Simulation summary

r²SCAN+rVV10 predicts that the band of the antisymmetric deformation of CH3 bonded to two Al (2 modes per cell) at the reacting site after the step O-SiMe3* + Al2Me6 → O-Al2Me5* + SiMe4 (earlier: SiMe3(NMe2) binds at O-H and loses NMe2 as HNMe2) on α-cristobalite SiO2(101) surface with 4.9 single silanol groups per nm² (1.6 nm² cell) (remark: not checked against measurements; the product may have lower forms) has an IR band intensity per simulation cell (electric field along the surface normal) of 0.3 km/mol.